Formula	System	Functional	Remark	Initial-state indium 1s core-electron binding energy minus its mean value in the film without defects [eV]	Defect-induced initial-state shift in the In 1s binding energy of the same atom [eV]
a-InGaZnO4 at a low density of 5.53 g/cm³	In atom (bonded to 6 O; 3.71 Å from the defect) at an O vacancy holding one H (charge +1; as H on metal; the missing O was bonded to 1 In and 2 Zn; nearest metals Zn at 1.5 Å, Zn at 1.6 Å, In at 2.5 Å, Ga at 2.9 Å and Zn at 3.4 Å)	r2SCAN	not checked against measurements; a learned potential made the glass; without the cell's charged background, about 0.2 eV higher per unit of positive charge; with the core hole its sign may differ	-0.04	-0.04